Calculated properties

Formula & System & Theory & Computed band gap [eV] \\
\hline
tin disulfide & ultrathin sheet, +1.5% biaxial strain in its plane & DFT (LDA) & 1.5 \\